Simulation summary

## SiH3 adsorbed on Si-terminated Mo3Si(110) precovered with 7.4 CH3 per nm², 1.35 nm² cell
rev-vdW-DF2 results
remark: this method missed its lab check on clean surfaces; the layer rearranges into a lower form than its reference
E_f (vs. SiH4(g), H2(g)): -0.41 eV
ΔΔE_ads vs. clean surface (positive = weaker binding): 0.77 eV

## CHCN adspecies on the Al termination of NiAl(100)
optB88-vdW//rev-vdW-DF2 results
remark: the same calculation in rev-vdW-DF2 missed its lab check
ΔE_form with CH4, NH3 and H2 gases as the energy reference: 1.82 eV

## HCOO adsorbed on Ru(0001) precovered with 1.3 dmbd per nm², 1.59 nm² cell, dmbd: 2,3-dimethylbutadiene
RPBE//rev-vdW-DF2 results
remark: the same calculation in rev-vdW-DF2 missed its lab check on clean surfaces
ΔE_form with H2O, CH4 and H2 gases as the energy reference: 1.61 eV

## Hf on Si's site near the interface of HfO2 on Si(001), 2.7 Å into the Si from interface 2, the lower (001) face of Si against HfO2, at a site bonded to 4 Si, Fermi level at the VBM of Si, against hcp Hf and Si
HSE results
remark: one site in one model; includes a wider rearrangement of the stack; its depth differs with its charge; a hybrid's energy for a metal is a doubtful reference; not checked against measurements
formation energy (q = +2): 2.33 eV

## N-vacancy defect near the interface between Si3N4 and GaN(1-100), 0.5 Å into the GaN from interface 2, at a site bonded to 3 Ga + 1 Si, Fermi level at the VBM of GaN, against N2 molecules
HSE results
remark: one site in one model; not checked against measurements
formation energy (q = +1): 1.88 eV
formation energy (q = 0): 4.29 eV
formation energy (q = -1): 6.73 eV
formation energy (q = -2): 10.95 eV
formation energy (q = -3): 15.02 eV

## oxygen interstitial (O_i) in the vicinity of the monolayer MoS2/a-HfO2 interface, 0.4 Å into the monolayer MoS2 from interface 1, bonded to 3 Hf at charge +1, bonded to 3 Hf at charge -2, Fermi level at the VBM of monolayer MoS2, against O2 molecules
HSE06+D3(BJ) results
remark: one site in one model; includes a wider rearrangement of the stack; the defect moves or rebonds away from this site; not converged with the cell's size; not checked against measurements
formation energy (q = 0): -0.75 eV

## interstitial H near the interface of SiO2 on Si0.5Ge0.5(001) strained to Si, 0.6 Å into the amorphous SiO2 from interface 1, bonded to 1 Si at charge +1, bonded to 1 Si at charge -1, Fermi level at the VBM of Si0.5Ge0.5, against H2 molecules
HISS results
remark: one site in one model; includes a wider rearrangement of the stack; not checked against measurements
formation energy (q = +1): -0.26 eV

## SiH3SiH2SiH2(ads) on NbSi2(10-12) with Si termination and a precoverage of 13.7 Si/nm², 1.53 nm² cell
r2SCAN+rVV10//rev-vdW-DF2 results
remark: the same calculation in rev-vdW-DF2 missed its lab check on clean surfaces; the layer has a lower arrangement that the search missed
E_f (vs. SiH4(g), H2(g)): -0.93 eV

## SiH2CH3 on the Si-terminated CoSi2(111) surface bearing 0.7 1,4-diisopropyl-1,4-diazabutadiene ligands per nm², 1.49 nm² cell, iPr-dad: 1,4-diisopropyl-1,4-diazabutadiene
rev-vdW-DF2 results
remark: this method missed its lab check on clean surfaces
ΔE_form with CH4, SiH4 and H2 gases as the energy reference: -0.71 eV

## atomic H adsorbed on Si-terminated MnP-type RhSi(011) (axes b < a < c) precovered with 4.4 CH2CHCH2 per nm², 1.58 nm² cell
rev-vdW-DF2 results
remark: this method missed its lab check on clean surfaces
ΔE_form, H2(g) reference: -0.41 eV
ΔΔE_ads vs. clean surface (positive = weaker binding): -0.12 eV

## NH2 adsorbed on the Al/Cu-terminated (001) surface of η2-CuAl, indexed with b < c < a
rev-vdW-DF2 results
remark: this method missed its lab check
E_f (vs. NH3(g), H2(g)): -1.26 eV

## SiBrI2 adsorbed on the (010) surface of ScSi with mixed Sc/Si termination (lattice parameters c < a < b)
r2SCAN+rVV10//rev-vdW-DF2 results
remark: the same calculation in rev-vdW-DF2 missed its lab check; some starts fell apart, so it may be short-lived
formation energy ΔE_f with respect to gaseous HBr, SiH4, HI and H2: -5.09 eV